r2SCAN meta-GGA gives InAl<sub>2</sub>P<sub>3</sub> (indium aluminum phosphide) (Cc, no. 9) a density of 3.28 g/cm³, an energy above the lowest-energy combination of other phases of 3 meV per atom and a cohesive energy of 3.91 eV/atom.